{"compound": "Al2 Re8 Ru1 Si3", "space_group": "P4mm", "method": "r2SCAN meta-GGA", "calculated band gap [eV]": 0.00}
{"compound": "Al2 N3 Sc1", "space_group": "R3m", "method": "HSE06 hybrid DFT", "calculated band gap [eV]": 4.27}
{"compound": "BaGaO(BO3)", "space_group": "P-6", "method": "r2SCAN meta-GGA", "bulk modulus [GPa]": 123}
{"compound": "ReO3-type calcium zirconium hexafluoride", "method": "r2SCAN+rVV10", "energy of formation [eV per atom]": -4.12}
{"compound": "La3PbO", "space_group": "Pm-3m", "method": "DFT (PBEsol)", "volume [Å³ per atom]": 25.2}
{"compound": "C5 Er1 Nb4", "space_group": "R-3m", "method": "r2SCAN meta-GGA", "remark": "4f moments left out", "net moment [μB per atom]": 0.00}
{"compound": "Cs2KSc3Hf2S10", "space_group": "C2/m", "method": "r2SCAN+rVV10", "volume [Å³ per atom]": 26.5}
{"compound": "H4 V2 Zr1", "space_group": "I4_1/a", "method": "r2SCAN meta-GGA", "energy of formation [eV per atom]": -0.37}
{"compound": "mercury(I) molybdate", "space_group": "C2/c", "method": "r2SCAN meta-GGA", "net moment [μB per atom]": 0.00}
{"compound": "Na1 O2 Tl1", "space_group": "R-3m", "method": "r2SCAN, averaged at 300 K", "mean hole mass [mₑ]": 2.75}
{"compound": "C1 Re1 Y1", "space_group": "P4_2/mmc", "method": "r2SCAN+rVV10, for the best-conducting or the mean polarisation", "energy of the lowest plasmon for the best-conducting or the mean polarisation [eV]": 17.89}
{"compound": "Ba1 Se4 Ta2", "space_group": "Imm2", "method": "r2SCAN meta-GGA", "density [g/cm³]": 7.67, "cohesive energy [eV/atom]": 5.26}
{"compound": "K5 Te3", "space_group": "I4/m", "method": "r2SCAN+rVV10", "net moment [μB per atom]": 0.00}
{"compound": "Sc5 Si6 Zr5", "space_group": "Amm2", "method": "r2SCAN meta-GGA", "root-mean-square Fermi velocity [10⁵ m/s]": 2.56}
{"compound": "ZnSnS2", "space_group": "Pnma", "method": "r2SCAN meta-GGA", "static permittivity": 14.3}
{"compound": "Lu2Hf2TaAg3", "space_group": "P4/nmm", "method": "r2SCAN meta-GGA", "energy above competing phases [meV/atom]": 70, "cohesive energy [eV/atom]": 4.87, "states at Fermi level [per eV per atom]": 0.83}
{"compound": "O13 S4 Sr1", "space_group": "P1", "method": "r2SCAN meta-GGA", "net moment [μB per atom]": 0.00}
{"compound": "B1 In1 O2", "space_group": "P6_3/m", "method": "an independent-particle absorption spectrum (r2SCAN, shifted to HSE06's gap)", "birefringence at 589 nm": 1.391, "refractive index at 589 nm": 2.37, "calculated height of the onset of absorption above the band gap [eV]": 0.15}
{"compound": "CdSc2S4 thiospinel", "system": "temperature: 300, grain: 50", "method": "r2SCAN meta-GGA", "lattice thermal conductivity in its best direction at 300 K by the Boltzmann equation in r2SCAN [W/(m K)]": 6.76, "lattice thermal conductivity in its worst direction at 300 K by the Boltzmann equation in r2SCAN [W/(m K)]": 6.76, "ratio of the best direction's lattice thermal conductivity to the worst's at 300 K by the Boltzmann equation in r2SCAN": 1.00, "mean lattice thermal conductivity with one isotope of each element at 300 K by the Boltzmann equation in r2SCAN [W/(m K)]": 6.81, "mean width of the phonons, as a share of their frequency, at 300 K by the Boltzmann equation in r2SCAN [%]": 1.5, "share of the lattice thermal conductivity that is tunnelling between modes at 300 K by the Boltzmann equation in r2SCAN [%]": 5}
{"compound": "Br1 F1 Sn1", "space_group": "Pnma", "method": "r2SCAN+rVV10", "binding energy of chains [meV/Å]": 294}
{"compound": "B1 H2 O5 V1", "space_group": "Cc", "method": "HSE06 hybrid DFT", "calculated band gap [eV]": 3.63}
{"compound": "CeTcPN", "space_group": "P4/nmm", "method": "r2SCAN meta-GGA", "density [g/cm³]": 7.02, "energy above competing phases [meV/atom]": 15, "cohesive energy [eV/atom]": 5.81, "states at Fermi level [per eV per atom]": 0.52}
{"compound": "anhydrous magnesium sulfate", "space_group": "I4_1/amd", "expt.": "MgSO4 (orthorhombic): refractive index 1.56 (at 589 nm, 298 K)", "method": "r2SCAN, of the electrons alone, at long wavelengths", "refractive index": 1.623, "birefringence": 0.044}
{"compound": "H2 Li1 Pd2", "space_group": "I4/mmm", "method": "isotropic Eliashberg theory in PBEsol", "superconducting temperature by isotropic Eliashberg theory [K]": 0.2}
{"compound": "Pd2 Th3", "space_group": "R-3", "method": "r2SCAN meta-GGA", "density [g/cm³]": 11.64, "energy above competing phases [meV/atom]": 47, "cohesive energy [eV/atom]": 5.77, "states at Fermi level [per eV per atom]": 0.95}
{"compound": "Ca3Y6Cu5Si5", "space_group": "Amm2", "method": "r2SCAN meta-GGA", "energy of formation [eV per atom]": -0.54}
{"compound": "Ag1 S2 Y1", "space_group": "Pnma", "method": "r2SCAN meta-GGA", "volume [Å³ per atom]": 22.8}
{"compound": "Au3 Cd1", "space_group": "P6_3/mmc", "method": "r2SCAN meta-GGA", "density [g/cm³]": 16.21, "cohesive energy [eV/atom]": 2.99, "states at Fermi level [per eV per atom]": 0.247}
{"compound": "ordered LiMgHg0.5Cd2.5", "space_group": "R-3m", "method": "r2SCAN meta-GGA", "density [g/cm³]": 6.83, "energy above competing phases [meV/atom]": 54, "cohesive energy [eV/atom]": 1.39, "states at Fermi level [per eV per atom]": 0.28}
{"compound": "Li1 Mo1 O3", "space_group": "R3c", "method": "r2SCAN meta-GGA", "calculated band gap [eV]": 0.00}
{"compound": "Au1 C4 Rb1", "space_group": "R-3m", "method": "r2SCAN+rVV10", "volume [Å³ per atom]": 17.8}
{"compound": "Br6 La1 Na1 Sr1", "space_group": "P3", "system": "temperature: 300", "method": "Boltzmann equation in r2SCAN", "mean lattice thermal conductivity in r2SCAN at 300 K [W/(m K)]": 0.84, "lattice thermal conductivity in its worst direction at 300 K by the Boltzmann equation in r2SCAN [W/(m K)]": 0.72, "ratio of the best direction's lattice thermal conductivity to the worst's at 300 K by the Boltzmann equation in r2SCAN": 1.49, "mean width of the phonons, as a share of their frequency, at 300 K by the Boltzmann equation in r2SCAN [%]": 5.2, "share of the lattice thermal conductivity that is tunnelling between modes at 300 K by the Boltzmann equation in r2SCAN [%]": 31}